Calculated properties

* O vacancy with added 2 H near the interface of amorphous SiO₂ on amorphous InGaZnO₄ (model 2), 2.3 Å into the amorphous InGaZnO4 from interface 1: TASK (remark: one site in one model; one charge is only metastable; the glass itself may hold the carrier; the same calculation in HSE06 missed its lab check) (+2/+1) charge transition level above the VBM of amorphous InGaZnO₄ 2.59 eV
* tin on the gallium site with added hydrogen near the interface of a-HfO₂ on a-InGaZnO₄, 6.2 Å into the amorphous InGaZnO4 from interface 1: TASK (remark: one site in one model; one charge is only metastable; the glass itself may hold the carrier; the same calculation in HSE06 missed its lab check) (+2/+1) charge transition level above the VBM of amorphous InGaZnO₄ 3.03 eV
* an O vacancy near the interface of amorphous Al2O3 on amorphous InGaZnO4, 3.2 Å into the amorphous Al2O3 from interface 1, at a site bonded to 4 Al: HSE06 (remark: one site in one model; one charge is only metastable; the defect moves or rebonds away from this site; a lower structure may be missing; this method missed its lab check) (+2/+1) charge transition level above the VBM of amorphous InGaZnO₄ 4.26 eV, trap level (+2/+1) below E_C of a-InGaZnO₄ -1.64 eV, (+2/+1) charge transition level above the VBM of amorphous Al₂O₃ 3.99 eV, trap level (+2/+1) below E_C of a-Al₂O₃ 1.45 eV, (+2/0) charge transition level above the VBM of amorphous InGaZnO₄ 3.86 eV, trap level (+2/0) below E_C of a-InGaZnO₄ -1.23 eV